First-principles data

We ran hybrid DFT (HSE06) on the FrK2NbO4 (100) surface (No. 121) (d_slab = 13.0 Å) and found that its surface energy is 0.31 J/m2. When the hexagonal magnesium diboride (10-11) surface (d_slab = 12.7 Å) is calculated with hybrid DFT (HSE06), the density of states within about 0.2 eV of the Fermi level is 0.170 states/eV per atom.